{"compound": "SrNd₂Ga₂O₇", "space_group": "P2₁/c, monoclinic", "method": "r2SCAN meta-GGA", "remark": "4f moments left out", "net spin moment [Bohr magnetons per atom]": 0.00}